When orthorhombic VC10N2H8F3 in I222 is calculated with r2SCAN+rVV10, the electron effective mass m* (in-plane) is 8.3 m0, the electron density-of-states effective mass is 14 m0, the effective conduction band density of states (300 K) is 1.3e+21 cm^-3, the energy separation to the next conduction band of the same spin is 0.00 eV, the hole DOS mass m_dh is 25 m0 and the effective density of states in the valence band at 300 K is 3.1e+21 cm^-3.